bare (110)-oriented molybdenum surface, surface Mo atom (bonded to H and 10 Mo; level with the adsorbate-free surface's top heavy atom; one of 3 alike) beside reacted HI (split into I (on Mo) and H (on Mo)), 0.89 nm⁻² coverage by PBEsol ΔSCF on r²SCAN+rVV10 geometries (remark: its lab check passed, but had no case like this; other products may be lower) → Mo 3d5/2 core-electron binding energy (CEBE) from E<sub>F</sub> on a scale anchored to one measured line 227.73 eV, ΔE<sub>B</sub>(Mo 3d5/2) relative to the substrate line -0.17 eV